PBE+D3(BJ) run on α-quartz silica in P3₂21, No. 154 (remark: doubtful: it includes the strain energy of another functional's geometry) finished: E − E(P6322) = -21.81 meV/atom